Within r2SCAN, HfTi3CN3 in Pm-3m is found to have a λe-ph of 0.602 and an electron mean free path (EMFP) at 300 K of 4.840 nm.